Calculations on Te substituting for Cu at the Σ9 (221)[1-10] symmetric tilt grain boundary in fcc Cu (0.39 nm² of boundary per Te atom, tensile test along the boundary normal at T = 0 K, in-plane lattice constants held fixed, 80-site bicrystal, shortest in-plane dimension 5.1 Å, boundary separation 12 Å) with RPBE (remark: not checked against measurements) yield a relative change in theoretical tensile strength from the clean GB of -35.3 %. With r2SCAN meta-GGA, we obtain for interstitial N at the Σ5 (310)[001] symmetric tilt grain boundary in bcc Mo (0.31 nm² of boundary per N atom, tensile test along the boundary normal at T = 0 K, in-plane lattice constants held fixed, 52-site bicrystal, shortest in-plane dimension 5.2 Å, boundary separation 13 Å) (remark: not checked against measurements) a relative change in theoretical tensile strength from the clean GB of -15.7 %.